According to LDA, Cu2SnTe3 (100) (Imm2) (4.3 Å thick film) (remark: doubtful: it includes the strain energy of another functional's geometry) has a surface energy γ of 0.42 J/m².
According to HSE06, the (10-11) surface of Pd2AgSn4 (R-3m) (3.7 Å film) (remark: doubtful: it includes the strain energy of another functional's geometry) has a surface energy γ of 0.66 J/m².